DFT-r2SCAN predicts that a neutral N vacancy (site 1 of 3) in HfZrTiN3 (Imm2) (30-atom cell) has a density of states within about 0.4 eV of the Fermi level of 0.409 states/eV per atom.
PBE+D3(BJ) predicts that the (100) surface of In3Ga2As4Sb (Imm2) (4.2 Å film) has an ionization potential of 4.88 eV.
rev-vdW-DF2 gives Zr substituting for Bi in AgBiSCl2 (Cmcm) (1 in 6) a calculated widest gap near the Fermi level of 1.178 eV and a calculated gap between filled and empty levels of 0.000 eV.
PBE+D4 gives a neutral Hg antisite on the Se site (Hg_Se) (next to 4 Hg) in CdHg2Se3 (P3m1) (24-atom cell, from the pure elements) (remark: doubtful: it includes the strain energy of another functional's geometry) a formation energy of 1.64 eV.